DFT results

crystal	system	functional	remark	nitrogen 1s ionisation energy referred to the adsorbate-free surface's vacuum level after calibration against a single measured line [eV]	XPS chemical shift of N 1s from the substrate component [eV]
β-Si3N4(0001) (6.0 NH2/nm², 6.0 NH/nm²)	surface N atom (bonded to 2 H and Si, and to Al of the adsorbate; donating an H bond to N; level with the adsorbate-free surface's top heavy atom) beside intact adsorbed AlEt3, θ = 0.67 nm⁻²	PBEsol ΔSCF on r2SCAN+rVV10 geometries	its lab check passed, but had no case like this	402.61	2.06